Computed values

| Formula | Space group | System | Method | Result | experiment |
|---|---|---|---|---|---|
| Ge2 La1 Pd1 Zn1 | I-4m2, No. 119 | - | DFT-r2SCAN | a-axis lattice constant 4.266 Å; c 10.63 Å; crystallographic density D_x 7.829 g/cm3; nearest-neighbor distance averaged over all atoms 2.683 Å; d_min(La–first shell) 3.269 Å; d_max from La to its first coordination shell 3.407 Å | - |
| Y2ZnAl | Fm-3m | - | DFT-r2SCAN | a-axis lattice constant 7.183 Å; crystallographic density D_x 4.841 g/cm3; nearest-neighbor distance averaged over all atoms 3.111 Å; minimum nearest-neighbour distance for Zn 3.111 Å | - |
| AlSeI | C2/m | - | HSE06+D3 | a-axis lattice constant 15.17 Å; unit cell dimension b 3.906 Å; c 7.266 Å; crystallographic density D_x 3.781 g/cm3; nearest-neighbor distance averaged over all atoms 2.451 Å; β (conventional cell) 108.1 ° | AlSeI (monoclinic, P21/m): density = 3.3 g/cm³ |
| Pb8SSe6Te | Cmmm | - | DFT-r2SCAN | a-axis lattice constant 8.762 Å; unit cell dimension b 24.80 Å; c 4.380 Å; crystallographic density D_x 7.995 g/cm3; nearest-neighbor distance averaged over all atoms 3.071 Å | - |
| Ge1 O5 Sr3 | P-43m, No. 215 | 5 GPa | DFT-HSE06 | a-axis lattice constant 5.220 Å; crystallographic density D_x 4.849 g/cm3; nearest-neighbor distance averaged over all atoms 2.083 Å; d_min(O–first shell) 1.737 Å; d_max from O to its first coordination shell 2.784 Å; volume change -4.908 % | - |
| Cd3 Mg2 S5 | R3m, No. 160 | biaxial ε_∥ = +0.75%, (0001) plane | DFT-r2SCAN | a-axis lattice constant 4.127 Å; c 49.81 Å; crystallographic density D_x 3.702 g/cm3; nearest-neighbor distance averaged over all atoms 2.493 Å; d_min(Cd–first shell) 2.538 Å; d_max from Cd to its first coordination shell 2.551 Å | - |
| Na2 Rh1 | Fm-3m, No. 225 | 1 GPa | DFT-r2SCAN | a-axis lattice constant 6.657 Å; crystallographic density D_x 3.352 g/cm3; nearest-neighbor distance averaged over all atoms 2.883 Å; d_min(Na–first shell) 2.883 Å; d_max from Na to its first coordination shell 2.883 Å; volume change -10.45 % | - |
| I4 K2 Na1 Rb1 | P2/m, No. 10 | - | DFT-r2SCAN | a-axis lattice constant 8.598 Å; unit cell dimension b 4.967 Å; c 8.648 Å; crystallographic density D_x 3.308 g/cm3; nearest-neighbor distance averaged over all atoms 3.457 Å; β (conventional cell) 109.3 ° | - |